| compound | space group | system | theory | remark | result |
|---|---|---|---|---|---|
| CaNiIn4 | No. 63 | DFT-r2SCAN optimised structure, a0 < c0 < b0 | LAK + Boltzmann transport with a constant mean free path | the same calculation in r2SCAN missed its lab check | ordinary low-field Hall coefficient RH for B ∥ a at 295 K (negative for electrons) 1.16 ×10⁻¹⁰ m³/C; 295 K ordinary Hall coeff. (low field, B along b, − for electrons, + for holes) 0.486 ×10⁻¹⁰ m³/C; weak-field ordinary Hall constant at 295 K for a c-axis field (positive if hole-like) 4.22 ×10⁻¹⁰ m³/C; low-field ordinary Hall constant at 295 K, averaged over field directions (positive if hole-like) 1.95 ×10⁻¹⁰ m³/C |
| SrPb | Cmcm | r2SCAN structure, axes c < a < b | r2SCAN + Boltzmann transport with a constant relaxation time | this method missed its lab check on Hall coefficients for a constant mean free path; a component's sign depends on the scattering that is assumed; so anisotropic that a polycrystal's value can lie far from the mean | ordinary low-field Hall coefficient RH for B ∥ a at 295 K (negative for electrons) -18.1 ×10⁻¹⁰ m³/C; 295 K ordinary Hall coeff. (low field, B along b, − for electrons, + for holes) 9.93 ×10⁻¹⁰ m³/C; weak-field ordinary Hall constant at 295 K for a c-axis field (positive if hole-like) -3.49 ×10⁻¹⁰ m³/C; low-field ordinary Hall constant at 295 K, averaged over field directions (positive if hole-like) -3.87 ×10⁻¹⁰ m³/C |
| δ-niobium dihydride | - | r2SCAN-relaxed structure | r2SCAN+SOC + Boltzmann transport with a constant mean free path | the same calculation in r2SCAN missed its lab check | ordinary low-field Hall coefficient RH at 295 K (negative for electrons) -1.35 ×10⁻¹⁰ m³/C |
| lutetium dodecaboride | No. 225 | r2SCAN-relaxed structure | LAK + Boltzmann transport with a constant relaxation time | the same calculation in r2SCAN missed its lab check on Hall coefficients for a constant mean free path | ordinary low-field Hall coefficient RH at 295 K (negative for electrons) -4.45 ×10⁻¹⁰ m³/C |
| Y2Ni2In | No. 65 | r²SCAN meta-GGA geometry, axes labelled b, a, c from longest to shortest | r2SCAN + Boltzmann transport with a constant relaxation time | this method missed its lab check on Hall coefficients for a constant mean free path; a component's sign depends on the scattering that is assumed; so anisotropic that a polycrystal's value can lie far from the mean | ordinary low-field Hall coefficient RH for B ∥ a at 295 K (negative for electrons) -2.64 ×10⁻¹⁰ m³/C; 295 K ordinary Hall coeff. (low field, B along b, − for electrons, + for holes) -0.149 ×10⁻¹⁰ m³/C; weak-field ordinary Hall constant at 295 K for a c-axis field (positive if hole-like) -1.22 ×10⁻¹⁰ m³/C; low-field ordinary Hall constant at 295 K, averaged over field directions (positive if hole-like) -1.34 ×10⁻¹⁰ m³/C |
| La2Ir7 | No. 166 | r2SCAN-relaxed structure | HSE06 + Boltzmann transport with a constant mean free path | the same calculation in r2SCAN missed its lab check | ordinary low-field Hall coefficient RH for B ∥ a at 295 K (negative for electrons) 2.22 ×10⁻¹⁰ m³/C; weak-field ordinary Hall constant at 295 K for a c-axis field (positive if hole-like) 1.47 ×10⁻¹⁰ m³/C; low-field ordinary Hall constant at 295 K, averaged over field directions (positive if hole-like) 1.97 ×10⁻¹⁰ m³/C |
| CsCl-type MgRh | Pm-3m | r2SCAN structure | r2SCAN+SOC + Boltzmann transport with a constant relaxation time | the same calculation in r2SCAN missed its lab check on Hall coefficients for a constant mean free path | ordinary low-field Hall coefficient RH at 295 K (negative for electrons) 0.545 ×10⁻¹⁰ m³/C |
| ZrRhP | No. 62 | relaxed using the r2SCAN functional, b the shortest axis and c the longest | PBEsol + Boltzmann transport with a constant mean free path | the same calculation in r2SCAN missed its lab check; the mean Hall coefficient's sign depends on the scattering that is assumed | ordinary low-field Hall coefficient RH for B ∥ a at 295 K (negative for electrons) 9.11 ×10⁻¹⁰ m³/C; 295 K ordinary Hall coeff. (low field, B along b, − for electrons, + for holes) 21.9 ×10⁻¹⁰ m³/C; weak-field ordinary Hall constant at 295 K for a c-axis field (positive if hole-like) 88.6 ×10⁻¹⁰ m³/C; low-field ordinary Hall constant at 295 K, averaged over field directions (positive if hole-like) 39.9 ×10⁻¹⁰ m³/C |